compound, symmetry, method, remark, result
HfNiGe, #216, DFT (PBE), without LO-TO splitting, highest zone-center phonon 240 cm⁻¹
CdHgZnS3, Cm, PET-OMAD-S (machine-learned potential), -, volume 22.9 Å³ per atom